{"compound": "Cu₄Ca₃", "space_group": "Cmcm", "method": "DFT-r2SCAN", "small-sphere absorption in water over the 400–700 nm range [μm²/μm³]": 36, "small-sphere absorption in water over the 700–1350 nm range [μm²/μm³]": 4.1}
{"compound": "MoAcO₄Br", "space_group": "C2/m", "method": "DFT-r2SCAN", "Ac-site Vzz [×10²¹ V/m²]": 4.62, "ηQ(Ac)": 0.76, "Mo-site Vzz [×10²¹ V/m²]": 7.01, "ηQ(Mo)": 0.34, "Mo quadrupolar coupling constant CQ (absolute value) [MHz]": 3.73, "max. NQR freq. (Mo) [MHz]": 1.10}
{"compound": "CrCu7", "space_group": "Fm-3m", "method": "DFT-r2SCAN", "Cr 3d PDOS per atom integrated over occupied states": 5.1, "band center ε_3d − EF of occupied Cr states [eV]": -2.02, "Cu 3d PDOS per atom integrated over occupied states": 9.8, "band center ε_3d − EF of occupied Cu states [eV]": -3.06}
{"compound": "SnNb₄GeC₂", "space_group": "P-6m2", "method": "DFT-r2SCAN", "N(EF) including spin-orbit coupling [per eV per atom]": 0.48}
{"compound": "Ru₇Sr₂O₁₈", "space_group": "P-1", "method": "DFT-r2SCAN", "K/μ": 2.02, "longitudinal sound velocity [km s⁻¹]": 5.89, "vt [km s⁻¹]": 3.22, "Debye velocity [km s⁻¹]": 3.59, "θD [K]": 471, "minimum lattice thermal conductivity κ_min [W/m-K]": 1.3}
{"compound": "W₂Mn₂Ca₃O₁₂", "space_group": "P1", "method": "r2SCAN+U", "rate of change of the band gap with pressure [meV/GPa]": -30.0, "calculated volumetric deformation potential of the energy gap [eV]": 4.18, "calculated direct band gap deformation potential ∂Eg,dir/∂ln V [eV]": 3.64, "log-log slope of magnetic moment versus volume": 0.23, "K [GPa]": 139}
{"compound": "C₁₇H₁₃N₃OS", "space_group": "P2₁/m", "method": "r2SCAN+rVV10 shifted to the HSE06 gap", "refractive index along the b axis at 589 nm": 1.57, "principal refractive index at 589 nm (19° from a)": 2.21, "principal index of refraction at λ = 589 nm with vibration direction 31° from c": 2.29}
{"compound": "Co₃OF₅", "space_group": "P-1", "method": "DFT-HSE06", "calculated E_gap [eV]": 2.45}
{"compound": "Sn₄O₉P₂", "space_group": "P2₁/c", "method": "DFT-r2SCAN", "K/μ": 1.08, "longitudinal sound velocity [km s⁻¹]": 3.02, "vt [km s⁻¹]": 1.95, "Debye velocity [km s⁻¹]": 2.14, "θD [K]": 251, "minimum lattice thermal conductivity κ_min [W/m-K]": 0.60}
{"compound": "Sr₂OBrCl", "space_group": "C2/m", "method": "r2SCAN+rVV10", "energy above the convex hull [meV atom⁻¹]": 71, "cohesive energy of the solid [eV atom⁻¹]": 4.70, "crystallographic density Dx [g/cm³]": 3.83}
{"compound": "Ru₃Tc", "space_group": "P6₃/mmc", "method": "DFT-r2SCAN", "Tc-site Vzz [×10²¹ V/m²]": -2.50, "ηQ(Tc)": 0.00, "Tc quadrupolar coupling constant CQ (absolute value) [MHz]": 7.81, "max. NQR freq. (Tc) [MHz]": 1.30, "Ru-site Vzz [×10²¹ V/m²]": -2.24, "ηQ(Ru)": 0.13}
{"compound": "C₂₆H₁₄Cl₂N₂O₄", "space_group": "P-1", "method": "r2SCAN+rVV10", "ΔEf [eV atom⁻¹]": -0.05}